Compound, Symmetry, System, Functional, on-site IFC of As (softest axis) [eV/Å²], Intermediate principal value of the onsite force-constant tensor Φii of the arsenic atom [eV/Å²], on-site IFC of As (stiffest axis) [eV/Å²]
bixbyite indium sesquioxide, -, "point defect As_O, +3 charge state, As relaxes to an interstitial-like position next to the vacated site", GGA-PBEsol, 12.6, 17.7, 21.0
rutile stannic oxide, P42/mnm, "point defect As_O, +3 charge state, As relaxes to an interstitial-like position next to the vacated site", HSE, 19.4, 21.6, 23.3